Computed values

| crystal | symmetry | case | functional | remark | result | measured |
|---|---|---|---|---|---|---|
| hexagonal BAs | P$\bar{6}$m2, no. 187 | sheet, thickness 1 layer | rev-vdW-DF2 | - | ionization potential (IP) 5.06 eV | - |
| Hf5ZrC2N4 | Cmmm | - | PET-MAD-S 1.6 (machine-learned potential) | - | Hill shear modulus 157.6 GPa; Young's modulus (Voigt–Reuss–Hill average) 381.2 GPa; maximum zone-centre vibrational frequency of the computational cell 585.4 cm-1; mixing energy relative to Zr$_{3}$CN$_{2}$ and Hf$_{3}$CN$_{2}$ in the I4/mmm structure 3.187 meV atom⁻¹ | - |
| orthorhombic PtPdGe$_{2}$(010) surface | Pmc2$_{1}$, no. 26 | film thickness 18.8 Å | WC | doubtful: it includes the strain energy of another functional's geometry | surface energy γ 1.91 J m⁻² | - |
| rhombohedral BiSbTe$_{3}$ | R3m, no. 160 | sheet, N = 3 layers | HSEsol | - | calculated E$_{g}$ 0.66 eV | - |
| tetragonal ordered W$_{0.5}$Mo$_{0.5}$O$_{3}$ | P4cc, no. 103 | - | GGA-PBEsol | doubtful | directionally averaged hole effective mass (harmonic mean) 1.815 m0 | - |
| trigonal Li$_{2}$MnN$_{2}$ | P$\bar{3}$m1, no. 164 | point defect $\mathrm{V_{Mn}}$[0], 45-atom simulation cell | r²SCAN | - | total magnetization of the cell 20 μ_B; maximum local spin moment 2.657 μ_B | - |
| Ga2AsSb | P3m1 | (11-20) surface, 8.4 Å film | GGA-PBE | - | electron affinity (EA) 3.83 eV | - |
| orthorhombic CaCdF$_{4}$(100) surface | Pmmn, no. 59 | film thickness 5.8 Å | PBEsol+D3 | - | calculated E$_{g}$ 3.77 eV | - |
| triclinic ordered TiBr$_{1.5}$Cl$_{2.5}$ | P1, no. 1 | - | PBE+D3(BJ) | - | mean nearest-neighbour distance of Br 2.398 Å | - |
| rhombohedral Na$_{4}$HgP$_{2}$ | R$\bar{3}$m, no. 166 | point defect $\mathrm{Sn_{P}}$, on 1 of 8 sublattice sites | DFT-LDA | - | energy of substitution 1.41 eV | - |
| beta-Sn$_{3}$N$_{4}$(0001) surface | - | film thickness 3.4 Å | GGA-PBEsol | - | electron affinity (EA) 4.90 eV | - |
| Mo3W | Fm-3m | - | GGA-PBEsol | - | V/N 15.4 Å^3/atom | - |
| rhombohedral ordered GeTe$_{0.25}$Se$_{0.75}$ | R3m, no. 160 | - | optB88-vdW | - | V/N 25.3 Å^3/atom | - |
| HfN | F-43m | O substituting for N, 1 in 16 | GGA-PBEsol | - | DOS within ~0.4 eV of E$_{F}$ 0.341 states/eV per atom | - |
| tetragonal TaWMo(100) surface | I4mm, no. 107 | film thickness 4.8 Å | GGA-PBE | doubtful: it includes the strain energy of another functional's geometry | surface energy γ 3.79 J m⁻² | - |
| orthorhombic VTaNbC$_{3}$ | Imm2, no. 44 | - | GGA-PBEsol | - | unit-cell parameter a 3.079 Å; unit-cell edge length b 4.368 Å; lattice parameter c 9.218 Å; mass density 9.666 g cm⁻³; average distance from each atom to its closest neighbor 2.152 Å; shortest nearest-neighbor distance 2.133 Å | - |
| monoclinic NaAgH$_{2}$F$_{4}$(010) surface | C2/m, no. 12 | film thickness 7.0 Å | SevenNet-0 (machine-learned potential) | - | surface energy γ 0.21 J m⁻² | - |
| rhombohedral NaSbSSe(11$\bar{2}$0) surface | R3m, no. 160 | film thickness 8.1 Å | GGA-PBE | - | electron affinity (EA) 3.02 eV | - |
| orthorhombic Mg$_{2}$SnS$_{3}$ | Immm, no. 71 | - | SevenNet-l3i5 (machine-learned potential) | - | heat of formation -1.01 eV per atom | - |
| monoclinic ordered In$_{0.5}$Al$_{0.5}$N | Cm, no. 8 | - | SevenNet-l3i5+D3(BJ) (machine-learned potential) | - | V/N 12.9 Å^3/atom | - |
| L10 PdPt(110) surface | - | film thickness 17.5 Å | LDA (VWN) | - | DOS within ~0.2 eV of E$_{F}$ 1.897 states/eV per atom | - |
| trigonal In$_{2}$GaSb$_{3}$ | P3m1, no. 156 | point defect $\mathrm{V_{Ga}}$[0], biaxial ε$_{∥}$ = +2% in (0001) ({111} in cubic indices), 24 atoms/cell, μ$_{i}$ from the pure elements | DFT-LDA | doubtful: it includes the strain energy of another functional's geometry | energy of formation 2.32 eV | - |
| rock-salt RbF | - | - | WC | doubtful: it includes the strain energy of another functional's geometry | heat of formation -2.66 eV per atom | formation enthalpy = -557.7 kJ/mol (B1, 298.15 K) |
| MoWSeTe$_{3}$ | - | sheet | PW91+SOC | doubtful: it includes the strain energy of another functional's geometry | mixing energy relative to isostructural W$_{2}$SeTe$_{3}$ and Mo$_{2}$SeTe$_{3}$ sheets 2.885 meV atom⁻¹ | - |